Computed values

Calculations on single Y atom on unsupported graphene with a six-carbon pore, one hexagon in size, whose 6 pore-edge atoms are substituted by O (where it lands) with r2SCAN+rVV10 (remark: the spin state depends on the k-mesh) yield a local magnetic moment on the Y atom from Hirshfeld partitioning of 1.41 μB and a net spin magnetization of 1.7 μB.
With r2SCAN+rVV10, we obtain for single Y atom on freestanding monolayer 1H-MoS$_{2}$ with one Mo and its six coordinating S atoms removed (at the transition state for passing through) (remark: the spin state depends on the k-mesh) a local magnetic moment on the Y atom from Hirshfeld partitioning of 0.08 μB and a net spin magnetization of 1 μB.